At the DFT (PBEsol) level, SrZrO3 in Pnma (+0.75% uniaxial strain along [010]) shows a theoretical band-gap energy of 3.74 eV.